Calculated properties

compound & space group & method & result \\
\hline
CuNaSe2 & Pnnm & r2SCANh & calculated least direct gap 1.57 eV; density 4.49 g/cm³; energy above competing phases 19 meV/atom \\
SnTmZr2 & Cmcm & r²SCAN & density 7.76 g/cm³; energy above competing phases -4 meV/atom; states at Fermi level 0.38 per eV per atom \\
In6TeO12 & R-3 & HSE06 & complexity factor of the electrons in HSE06 1; electron mass in HSE06, in the lightest direction 0.22 mₑ; electron mass in HSE06, in the heaviest direction 0.24 mₑ; assured complexity factor of the electrons in HSE06 1; assured density-of-states mass of the electrons in HSE06 0.23 mₑ; least vertical distance from the electrons' band to the next, near its edge, in HSE06, up to 5 eV 3.86 eV \\
Hg3Te4Tl2 & C2/c & strained cells' stresses (r2SCAN+rVV10) & longitudinal modulus, as AMSET was given it 42 GPa \\
CaN2Th & R-3m & r2SCANh, of the electrons alone, at long wavelengths & birefringence 0.237; refractive index 2.536 \\
N6ScZr5 & C2/m & r²SCAN & net moment 0.0 μB per atom \\
Ca4O6Pd & R-3c & the Bethe-Salpeter equation for an X-ray absorption spectrum (on r2SCAN's bands) & cross-section at the first peak of the O K edge by the Bethe-Salpeter equation 2.11 Mb \\
Na2S3Sn & Cmc21 & perturbation theory (r2SCAN) & electronic permittivity, as AMSET was given it 3.8 \\
O2PbZr2 & I4/mmm & r²SCAN & energy of formation -2.3 eV per atom \\
SSe2Y3 & Immm & r2SCAN+rVV10 & energy of formation -2.1 eV per atom \\
Cl6HfMn & P-31c & r2SCAN+U+rVV10 & share of the heat-carrying phonons' scattering that is by four-phonon collisions at 300 K by the Boltzmann equation in r2SCAN+U 12.4 %; free path beyond which half of the heat is carried at 300 K by the Boltzmann equation in r2SCAN+U 18.0 nm \\
Hf4Se & I-42d & r²SCAN & shear modulus 54 GPa; Young's modulus 141 GPa \\